Compound  Symmetry  Method  Exfoliation energy per unit area [meV/Å^2]  Ionisation energy of a free-standing layer [eV]  Total magnetic moment per area of an isolated single layer [μB per nm²]  Calculated monolayer Eg,dir − Eg [eV]  Calculated Eg(monolayer) − Eg(bulk) [eV]
Tl2Pb2O3  R-3m  vdW-DF3-opt2  19.4  4.25  0  0.00  0.16